Within r2SCAN, a neutral vacancy on the zirconium sublattice (V_Zr) (site 2 of 2) in tetragonal Zr2Ti2CrN5 (zirconium titanium chromium nitride) (I4mm, tetragonal) (supercell of 50 atoms) (remark: not the ground state) is found to have an average outward relaxation of the first-neighbor shell around the defect of 0.077 Å and a maximum displacement of a host atom from its unrelaxed position of 0.146 Å.
triclinic RbCN5O2 (P1, triclinic) was studied in HSE06, where its lattice constant a equals 5.372 Å, its lattice parameter b equals 6.590 Å and its lattice parameter c equals 9.018 Å.
Within TM, a neutral vacancy on the strontium sublattice (V_Sr) (site 2 of 2) in trigonal Sr3Al2MoO9 (strontium aluminum molybdenum oxide) (P-3m1, trigonal) (supercell of 45 atoms) is found to have a cell spin magnetic moment of 2 Bohr magnetons and a max. atomic spin moment ms of 0.274 Bohr magnetons.
A (010)-oriented surface of monoclinic CdHg2Se3 (cadmium mercury selenide) (Cc, monoclinic) (19.5 Å thin film) was studied in HISS, where its theoretical VBM–CBM gap equals 1.19 eV.
A copper substitutional on zinc (Cu_Zn) in orthorhombic intermetallic LaPt4Zn (Cmmm, orthorhombic) (1 out of 6) was studied in PET-OMat-S (machine-learned potential), where its energy of substitution equals 0.67 eV.
Within HLE17, MgZnSSe (Pm) is found to have a theoretical width of the largest electronic gap close to EF of 3.021 eV and a theoretical gap between the highest occupied and lowest unoccupied levels of 3.021 eV.
Within HSE06, trigonal RbLiRhF6 (rubidium lithium rhodium fluoride) (P312, trigonal) (remark: doubtful: the run may have ended in a false, metastable or unconverged electronic or spin state) is found to have a theoretical VBM–CBM gap of 0.74 eV.
A (110)-oriented film of La2AlSi (lanthanum aluminum silicide) (about 10 Å thick, orientation given in the ordered crystal's axes, with yttrium in place of the outermost lanthanum) was studied in SG4, where its work function φ equals 3.00 eV.
A (110)-oriented surface of cubic LiCaCoH6 (lithium calcium cobalt hydride) (F-43m, cubic) (4.7 Å thin film) was studied in HSE06, where its theoretical lowest direct bandgap equals 4.858 eV.
Within r2SCAN, a neutral vacancy on the silicon sublattice (V_Si) in tetragonal GdCo2Si2 (gadolinium cobalt silicide) (I4/mmm, tetragonal) (relative to the pure elements, supercell of 40 atoms) (remark: doubtful: it includes the strain energy of another functional's geometry) is found to have a defect formation energy of 3.90 eV.
Within DD-PBE0, a bismuth substitutional on beryllium (Bi_Be) in B3 beryllium selenide (1 out of 27) is found to have a cell spin magnetic moment of 1 Bohr magnetons and a max. atomic spin moment ms of 0.226 Bohr magnetons.
Within r2SCAN, the rock-salt cerium monoantimonide(001) surface (6.3 Å thin film) is found to have a net magnetization of 0.49 μB/atom.
A germanium substitutional on bismuth (Ge_Bi) (next to 4 Bi and 8 Th) in orthorhombic intermetallic ThBi (Imma, orthorhombic) (1 out of 16) was studied in HSE06, where its electronic density of states near the Fermi level (within about 0.4 eV) equals 0.725 states/eV per atom.
Tl3Al3Se4Te2 (Cm) was studied in rVV10, where its formation energy from the elements equals -0.34 eV/atom.
Sc15Mo3N17F (P1) was studied in r²SCAN+SOC, where its electronic density of states near the Fermi level (within about 0.4 eV) equals 0.324 states/eV per atom.
A (11-20)-oriented surface of rhombohedral NaAcTe2 (sodium actinium telluride) (R-3m, rhombohedral) (4.7 Å thin film) was studied in r2SCAN, where its theoretical VBM–CBM gap equals 2.76 eV.
Within PBEsol, the rhombohedral ordered In0.4Al0.6P(11-20) surface (R3m, rhombohedral) (6.0 Å thin film) is found to have an average nearest-neighbor distance of 2.395 Å, a vertical distance between the film's topmost and bottommost nuclei of 4.694 Å and a minimum nearest-neighbour distance of 2.319 Å.
Cu substituting for Sn in alpha-Sn (Fd-3m) (1 in 32) was studied in r2SCAN, where its electronic density of states near the Fermi level (within about 0.4 eV) equals 0.269 states/eV per atom.
A (111)-oriented film of platinum (film thickness ~9 Å) was studied in WC, where its electronic density of states near the Fermi level (within about 0.2 eV) equals 1.868 states/eV per atom.
Within r2SCAN, the (100) surface of Sr2Cu2CoO2S2 (I4/mmm) (3.8 Å film) is found to have a net magnetization of 0.31 μB/atom.
Within r2SCAN, an antimony substitutional on silicon (Sb_Si) (site 4 of 4) in monoclinic Co5Ni3Si4 (cobalt nickel silicide) (Pm, monoclinic) (1 out of 8) is found to have an energy of substitution of 2.31 eV.
ScIn6GaN8 (C2/m) was studied in HSE06, where its theoretical width of the largest electronic gap close to EF equals 1.305 eV and its theoretical gap between the highest occupied and lowest unoccupied levels equals 1.305 eV.
A neutral vacancy on the titanium sublattice (V_Ti) (site 1 of 3) in trigonal TiWCN (P3, trigonal) (relative to the pure elements, supercell of 36 atoms) was studied in HSE06 (remark: doubtful: it includes the strain energy of another functional's geometry), where its defect formation energy equals 7.46 eV.
Within HSE06, Co substituting for Ni in Zr3IrNi2Zn3 (P-62m) (1 in 6) is found to have an electronic density of states near the Fermi level (within about 0.4 eV) of 0.545 states/eV per atom.
Within HSE06, the (110) surface of TiVMoCo (P4mm) (10.6 Å film) is found to have a theoretical VBM–CBM gap of 0.00 eV.
orthorhombic Co2ZnSi (cobalt zinc silicide) (Cmmm, orthorhombic) was studied in r2SCAN, where its electronic density of states near the Fermi level (within about 0.4 eV) equals 0.479 states/eV per atom, its polycrystalline shear modulus in the Voigt-Reuss-Hill approximation equals 89.93 GPa, its Hill Young's modulus EH equals 235.7 GPa, its isotropic Poisson ratio (VRH) equals 0.310, its polycrystalline longitudinal sound velocity equals 6.348 km/s and its polycrystalline transverse sound velocity equals 3.329 km/s.
the rhombohedral intermetallic CoPtNi3(11-20) surface (R3m, rhombohedral) (5.1 Å thin film) was studied in HSEsol, where its electronic density of states near the Fermi level (within about 0.2 eV) equals 0.248 states/eV per atom, its electron spin polarization in an energy window around EF equals 9.73 % and its max. atomic spin moment ms equals 2.274 Bohr magnetons.
A neutral Cu vacancy in PtPd6Cu (P4/mmm) (32-atom cell, from the pure elements) was studied in HSE06 (remark: doubtful: it includes the strain energy of another functional's geometry), where its defect formation energy equals 1.66 eV.
The (11-20) surface of TiPt2Al4 (R-3m) (10.7 Å film) was studied in r2SCAN (remark: doubtful), where its electronic density of states near the Fermi level (within about 0.2 eV) equals 0.402 states/eV per atom, its max. atomic spin moment ms equals 0.825 Bohr magnetons and its electron spin polarization in an energy window around EF equals 8.97 %.
A neutral Ga vacancy (site 1 of 2) in MgGa2Se2Te2 (P1) (35-atom cell) was studied in PBEsol, where its cell spin magnetic moment equals 1 Bohr magnetons and its max. atomic spin moment ms equals 0.275 Bohr magnetons.
A neutral vacancy on the titanium sublattice (V_Ti) in orthorhombic TiMnO4 (titanium manganese oxide) (Cccm, orthorhombic) (supercell of 36 atoms) was studied in PBEsol, where its cell spin magnetic moment equals 14 Bohr magnetons and its max. atomic spin moment ms equals 2.425 Bohr magnetons.
A germanium substitutional on arsenic (Ge_As) in orthorhombic SrPdCuAsSb (Cmme, orthorhombic) (1 out of 6) was studied in PBEsol, where its lattice constant a equals 6.377 Å, its lattice parameter b equals 6.323 Å, its lattice parameter c equals 10.15 Å, its mean dopant-site bond length (CN = 4) equals 2.500 Å and its ΔV_atom/V_atom equals -0.129 %.